{"compound": "SiO2 on biaxially strained Si0.5Ge0.5(001) (in-plane lattice constant of Si)", "system": "Si dangling bond (backed by two Si and one Ge, a centre of the Pb family) near the interface, 0.9 Å into the Si0.5Ge0.5 from interface 1, total charge +1, reaction: Si-H + H on an anion → bare Si + H2", "method": "HISS", "remark": "one path at one site in one model; the reactants have a lower arrangement; the same calculation in HSE06 missed its lab check", "forward barrier [eV]": 0.74, "reaction energy (final less initial state) [eV]": 0.56}
{"compound": "N dangling bond (backed by two Ga and one Al) near the interface of Si3N4 on the polar faces of Al0.25Ga0.75N", "system": "1.0 Å into the Al0.25Ga0.75N from interface 2, the N face, (000-1), of Al0.25Ga0.75N against Si3N4, total charge +1, reaction: N-H + H on an anion → bare N + H2", "method": "DFT-HSE06", "remark": "one path at one site in one model; the bonds that change differ from those named; the H2 is bound to the site; a doubtful saddle; no saddle lies above both ends; more than one step, with one saddle converged; the path dips below its start; a lower spin state wasn't relaxed; not checked against measurements", "forward barrier [eV]": 4.68}
{"compound": "O vacancy in the vicinity of the a-InGa3Zn2O8/a-HfO2 interface", "system": "2.5 Å into the amorphous InGa3Zn2O8 from interface 1, total charge 0, reaction: the O vacancy + H2 → 2 H on its cations", "method": "DFT-r2SCAN", "remark": "one path at one site in one model; not checked against measurements", "forward barrier [eV]": 1.44, "reverse barrier [eV]": 1.40, "reaction energy (final less initial state) [eV]": 0.05}
{"compound": "Si dangling bond backed by two Si and one Ge near the interface of the HfO2/SiO2 stack on Si0.75Ge0.25(001) strained to Si", "system": "0.4 Å into the Si0.75Ge0.25 from interface 1, the upper (001) face of Si0.75Ge0.25 against SiO2, total charge 0, reaction: Si• + H2O → Si-OH + H", "method": "r²SCAN+rVV10", "remark": "one path at one site in one model; the released atom ends up bonded, not free; an end point may not be fully relaxed; the start differs between HSE06 and r2SCAN; not checked against measurements", "forward barrier [eV]": 0.89}